Simulation summary

When the reaction N-H* + Al(iBu)3 → N-Al(iBu)2* + isobutane (first ligand exchange) on β-Si3N4(0001) surface with 6.0 NH2/nm² and 6.0 NH/nm² (lateral cell size 1.50 nm²) is calculated with r2SCAN+rVV10, the length of the new Al-N bond in the product is 1.78 Å. When the reaction O-AlMeCl* + N2H4 → O-AlCl(NHNH2)* + CH4 (co-reactant's ligand exchange; following O-H* + AlMe2Cl → O-AlMeCl* + CH4; the grafted Al is bonded to one O and one OH of the surface) on α-cristobalite SiO2(101) surface with 4.9 single silanol groups/nm² (lateral cell size 1.63 nm²) is calculated with r2SCAN+rVV10, the length of the new Al-N bond in the product is 1.82 Å and the length of the new H-O bond in the product is 1.01 Å.